As on Si's site at the Si core of the basal 30° Shockley partial in SiC (space group P63mc) (4H polytype, Burgers vector 1/3⟨1-100⟩, line along ⟨11-20⟩, glide plane (0001), core structure: glide set, with its core atoms paired along the line, one defect per 12.3 Å of line) was studied in r2SCAN meta-GGA, where its As nearest-neighbour distance at the dislocation core (q = +1) equals 1.89 Å, its Loewdin partial charge of the arsenic atom at the dislocation core, for overall defect charge +1 equals 0.83 e, its lowest-energy site to core center distance (q = +1) equals 0.4 Å and its excess Voronoi cell volume in the defect-free core at its preferred segregation site (charge state +1) equals 11.1 %.

As on Ga's site at the Ga core of the 30° Shockley partial in GaAs (space group F-43m) (Burgers vector 1/6⟨112⟩, line along ⟨110⟩, glide plane (111), core structure: glide set, with its core atoms paired along the line, one defect per 16.0 Å of line) was studied in r2SCAN meta-GGA, where its nearest-neighbor distance of As in bulk, q = +1 equals 2.55 Å, its Löwdin charge of As in the bulk, charge state +1 equals 0.22 e and its Hirshfeld-projected atomic moment of arsenic in the bulk for defect charge +1 equals 0.07 μ_B.

As substituting for N at a mixed (a+c) threading dislocation in gallium nitride GaN (space group No. 186) (b = (1/3)⟨11-23⟩, u = [0001], gliding on (1-100), lowest-energy core of those found, linear defect density 1/(10.4 Å)) was studied in r2SCAN meta-GGA, where its As nearest-neighbour distance at the dislocation core (q = 0) equals 2.02 Å, its Loewdin partial charge of the arsenic atom at the dislocation core, for overall defect charge 0 equals 0.21 e, its lowest-energy site to core center distance (q = 0) equals 3.6 Å and its excess Voronoi cell volume in the defect-free core at its preferred segregation site (charge state 0) equals 15.9 %.

Within r2SCAN meta-GGA, arsenic replacing phosphorus at the gallium core of the Lomer edge dislocation in gallium phosphide GaP (space group No. 216) (Burgers vector 1/2⟨110⟩, line along ⟨110⟩, glide plane (001), core structure: 5/7 ring, one defect per 15.4 Å of line) (remark: the crystal between the cell's cores is strongly sheared) is found to have an As nearest-neighbour distance at the dislocation core (q = 0) of 2.49 Å, a Loewdin partial charge of the arsenic atom at the dislocation core, for overall defect charge 0 of -0.07 e, a lowest-energy site to core center distance (q = 0) of 2.4 Å and an excess Voronoi cell volume in the defect-free core at its preferred segregation site (charge state 0) of 24.3 %.